First-principles data

MEAM (force field) run on Co3Fe2Ni5 in P4/mmm, #123 finished: elastic modulus C11 = 116.4 GPa, elastic modulus C12 = 237.9 GPa, elastic modulus C13 = 166.4 GPa, elastic modulus C33 = 252.5 GPa, elastic modulus C44 = 105.2 GPa
HSE06 hybrid DFT run on Sr2HfSnO6 in I4/m, #87 finished: calculated band gap E_g = 5.95 eV
DFT-LDA run on Ca4P2O in I4/mmm, #139, fixed Ca4As2O cell finished: modulus of rigidity (Hill average) = 45.24 GPa, E_VRH = 108.1 GPa, elastic modulus C11 = 139.6 GPa, elastic modulus C12 = 17.52 GPa, elastic modulus C13 = 26.49 GPa
DFT (PBEsol) run on KTlCr2F6 in Fm-3m, #225, biaxial ε_∥ = +3%, (001) plane finished: calculated band gap E_g = 0.00 eV
DFT (PBE) run on Li2CuTlAs2 in R3m, #160, under an applied pressure of 10 GPa finished: near-Fermi-level density of states (DOS, window half-width ≈ 0.2 eV) = 0.107 states/eV per atom
DFT (PBEsol) run on Sn3S2Se in Immm, #71 finished: distance from S to its farthest first-shell neighbor = 2.909 Å
DFT (PBE) run on SrNiSi2O6 in C2/c, #15 finished: ⟨d_NN⟩ (Sr site, 8-fold coordination) = 2.622 Å
DFT (PBEsol) run on NbSi3C2Ge2 in Amm2, #38, under an applied pressure of 10 GPa finished: near-Fermi-level density of states (DOS, window half-width ≈ 0.2 eV) = 0.316 states/eV per atom
GFN1-xTB (tight binding) run on ordered W0.5Mo0.5S2, nanosheet, biaxial in-plane strain ε = +1% finished: calculated band gap E_g = 1.48 eV
DFT (PBEsol) run on Sr2TiRuO6 in P4/mmm, #123, biaxial ε_∥ = -0.75%, (001) plane (remark: doubtful) finished: spin polarisation near the Fermi level = 20.49 %, largest on-site spin moment = 0.370 μB
PBEsol0 run on indium monophosphide, +3% biaxial (001) strain at constant perpendicular cell length finished: calculated band gap E_g = 1.46 eV [experiment: unstrained InP (cubic (-43m), F-43m): band gap 1.35 eV]
PET-OMat-S (machine-learned potential) run on CrSBr, sheet, +2.4% uniaxial strain in its plane, at right angles to a shortest lattice vector, other dimensions held finished: strain energy per atom = 4.657 meV/atom, 2D uniaxial stress σ (positive in tension) = 2.107 N/m
DFT (PBE) run on SnPbSTe in R3m, #160 finished: atomic volume = 30.4 Å³/atom
PBE+U run on BaGdAuSe3 in Cmcm finished: calculated gap between occupied and unoccupied bands at the sampled k-points (may overestimate the band gap, reported as 0 below 0.1 eV) = 1.10 eV
DFT-LDA run on GeSiC in P3m1 finished: near-Fermi-level density of states (DOS, window half-width ≈ 0.2 eV) = 0.182 states/eV per atom
GFN1-xTB (tight binding) run on Pb3CdTe4 in Imma, #74, biaxial ε_∥ = -2.4%, (100) plane finished: strain energy per atom = 26.27 meV/atom, mean in-plane stress (negative in compression) = -6.380 GPa
PBE+D2 run on Mg2CdZn5Se8 in R3m, -3% biaxial strain in the (0001) plane finished: calculated band gap E_g = 0.87 eV
DFT (PBE) run on ordered CuAl0.5Ga0.5Se2 in P-3m1, #164 finished: elastic modulus C13 = 31.45 GPa, elastic modulus C33 = 213.0 GPa, elastic modulus C44 = 3.95 GPa
DFT (PBEsol) run on VNbO5 in Pm, -0.8% biaxial strain in the (001) plane finished: distance from Nb to its farthest first-shell neighbor = 2.099 Å, strain along the (001) plane normal = 0.174 %
revPBE run on dhcp aluminium, biaxial ε_∥ = +1%, (0001) plane finished: near-Fermi-level density of states (DOS, window half-width ≈ 0.2 eV) = 0.412 states/eV per atom, Fermi-surface average of v_F = 12.95 10⁵ m/s, strain energy per atom = 1.602 meV/atom, mean in-plane stress (negative in compression) = 1.687 GPa
DFT (PBEsol) run on monoclinic hafnium dioxide, biaxial ε_∥ = +3%, (100) plane finished: calculated band gap E_g = 3.82 eV [experiment: unstrained HfO2 (monoclinic, P21/c): band gap 5.8 eV]
DFT (PBE) run on breathing pyrochlore CuInCr4S8 finished: formation enthalpy = -0.69 eV/atom
PBE+D3(BJ) run on MgSnO2 in P4mm, at 6 GPa finished: volume change = -12.86 %
PET-OMat-S (machine-learned potential) run on IrCoNi2Si4 in Pm, #6 finished: min. optical phonon freq. at Γ (imag. as negative) = 123.7 cm⁻¹
PET-OMAD-S (machine-learned potential) run on InAl2 in I4/mmm finished: min. optical phonon freq. at Γ (imag. as negative) = 35.39 cm⁻¹
DFT (PBEsol) run on fluorite-type PtSn2 in Fm-3m, -0.8% biaxial strain in the (001) plane finished: near-Fermi-level density of states (DOS, window half-width ≈ 0.2 eV) = 0.341 states/eV per atom, Fermi-surface average of v_F = 8.893 10⁵ m/s, strain energy per atom = 1.054 meV/atom, mean in-plane stress (negative in compression) = -1.026 GPa
DFT (PBE) run on YNi2B2C in I4/mmm, -1% uniaxial strain along [001] finished: near-Fermi-level density of states (DOS, window half-width ≈ 0.2 eV) = 0.461 states/eV per atom, strain energy per atom = 0.572 meV/atom, uniaxial stress (tension positive) = -1.778 GPa
DFT (PBEsol) run on Hf5SnN6 in C2/m, #12, biaxial ε_∥ = +2.4%, (010) plane finished: atomic volume = 12.4 Å³/atom
DFT (PBEsol) run on GaB2AsSb2 in Imm2, #44 finished: electron band mass = 0.30 m_0
optB88-vdW run on Li4MnCo3O8 in R-3m (remark: doubtful) finished: near-Fermi-level density of states (DOS, window half-width ≈ 0.4 eV) = 0.256 states/eV per atom
DFT (PBE) run on MnNbAs2 in P-3m1, #164, biaxial ε_∥ = -2%, (0001) plane (remark: doubtful: it relaxed to a cell whose proportions differ from the given one's by over 8%) finished: magnetic moment = 0.83 Bohr magnetons per atom
r2SCAN meta-GGA run on Na9Ga4 in Cmcm, #63, biaxial ε_∥ = +3%, (001) plane (remark: doubtful) finished: unit-cell parameter c = 27.11 Å